Calculated properties

Within DFT-HSE06, Cu3GaS4 (I-42m) is found to have a magnetic moment of 0.19 μB per atom. The (212) facet of Pd$_{13}$Si$_2$ (P$\bar{1}$, no. 2) was studied in DFT-r2SCAN, where its work function equals 5.00 eV. Within RPBE, SnLa$_2$Te (I4$_1$/amd, no. 141) is found to have an adsorption energy of H by RPBE of 0.15 eV. NiS$_2$O$_6$F$_2$ (P$\bar{3}$, no. 147) was studied in r2SCAN+U+rVV10, where its barrier to sliding equals 5.04 meV/Å². The (131) facet of Ga$_3$Fe$_2$Mn (Cmmm, no. 65) was studied in DFT-r2SCAN, where its work function equals 4.62 eV. Within DFT-r2SCAN, RuYSi$_2$ (P2$_1$/m, no. 11) is found to have a shear modulus of 65 GPa and a Young's modulus of 169 GPa. Within DFT-r2SCAN, Sc$_7$AuB$_{24}$O$_{48}$ (C2, no. 5) is found to have a magnetic moment of 0.00 μB per atom. Within DFT-r2SCAN, NpSc$_2$O$_6$ (P4$_2$/mnm, no. 136) is found to have a magnetic moment of 0.00 μB per atom.